{"compound": "ordered W0.5Mo0.5S0.25Te1.75", "space_group": "P3m1", "system": "Cr_W (next to 6 Te), 1 in 6", "method": "HISS", "computed widest gap near the Fermi level [eV]": 0.540, "computed gap between filled and empty levels [eV]": 0.540}
{"compound": "cubic zinc monoselenide", "system": "Ag_Zn, 1 in 16", "method": "LDA", "computed widest gap near the Fermi level [eV]": 0.877, "computed gap between filled and empty levels [eV]": 0.000, "experiment": "undoped ZnSe (zincblende, F-43m): band gap 2.7 eV (298 K)"}
{"compound": "chalcopyrite magnesium germanium diarsenide", "method": "HSE06", "computed widest gap near the Fermi level [eV]": 1.496, "computed gap between filled and empty levels [eV]": 1.496}
{"compound": "magnesium boronitride (Mg3BN3)", "space_group": "P4/mmm", "system": "Re_Mg (4-fold site), 1 in 24", "method": "DD-PBE0", "remark": "doubtful: the moment doesn't fit the electron count, so bands are partly filled on this k-mesh", "computed widest gap near the Fermi level [eV]": 1.369, "computed gap between filled and empty levels [eV]": 0.000, "net spin moment of the cell [μB]": 2, "largest spin moment on one atom [μB]": 1.600}